Simulation summary

Task: estimate the r2SCAN with HSE06 band edges result for a nitrogen atom occupying an oxygen lattice site in Mg5CdO6 (C2/m) (Wyckoff site 4i, x = 0.24, y = 0, z = 0.77).
Answer: PL FWHM (300 K, electron capture, initial charge 0) 0.67 eV

Q: What does r2SCAN with HSE06 band edges give for hydrogen at an interstitial site in Li2O2 (C2/m) (remark: further charges may be stable)?
A: The PL FWHM (300 K, electron capture, initial charge 0) is 0.80 eV.